Calculated properties

O vacancy with 2 added H atoms near the amorphous Al2O3/amorphous SiO2 interface, 5.2 Å from interface 1 on the amorphous Al2O3 side
functional: HISS
remark: one site in one model; a metastable level in HSE06; the passivant doesn't stay bonded at the defect; the same calculation in HSE06 missed its lab check
Et − Ev (+1/0), a-Al2O3: 2.38 eV